Simulation summary

| Formula | Space group | Case | Functional | Remark | Result |
|---|---|---|---|---|---|
| corundum (Al₂O₃) | - | Hf–vacancy complex (HfAl–VO), global-minimum configuration found for each charge state | HSE06 | the spin is unsure; the supercell may bias an open shell's anisotropy; not checked against measurements | rate of change of the formation energy with equibiaxial tensile strain in (001), charge -1, Fermi level at the top of the valence band -343 meV/%; strain sensitivity of the defect formation energy under [100] uniaxial tensile stress, signed minimum over orientations (q = -1, Fermi level at VBM) -161 meV/%; maximum strain derivative of the defect formation energy over orientations, uniaxial tension along [100], charge state -1, Fermi level at the VBM -69 meV/% |
| α-quartz SiO₂ | P3₂21, no. 154 | B–Sn complex (BSi–SnSi), global-minimum configuration found for each charge state | HSE06 | the supercell may bias an open shell's anisotropy; not checked against measurements | slope of the defect formation energy versus biaxial strain in the (001) plane (tensile positive) for charge state 0 27 meV/%; dE_f/dε for uniaxial stress ∥ [100] (ε > 0 in tension, q = 0, min. over orientations) -16 meV/%; strain derivative of the defect formation energy for uniaxial stress along [100] (tensile strain positive), charge state 0, maximum over defect orientations 48 meV/% |
| o-HfO₂ | Pca2₁, no. 29 | La–N complex (LaHf–NO), global-minimum configuration found for each charge state | r2SCAN | the supercell may bias an open shell's anisotropy; not checked against measurements | rate of change of the formation energy with equibiaxial tensile strain in (001), charge +1, Fermi level at the top of the valence band -251 meV/%; linear coefficient of E_f(ε) for uniaxial stress in the [100] direction, ε > 0 in tension, charge state +1, ε_F at the VBM -115 meV/% |
| HfZrO4 | Pc | La on Zr's site next to N on O's site, an ordered alloy, in its lowest form at each charge | DD-r2SCAN | the supercell may bias an open shell's anisotropy; not checked against measurements | rate of change of the formation energy with equibiaxial tensile strain in (001), charge +1, Fermi level at the top of the valence band -301 meV/%; linear coefficient of E_f(ε) for uniaxial stress in the [100] direction, ε > 0 in tension, charge state +1, ε_F at the VBM -137 meV/% |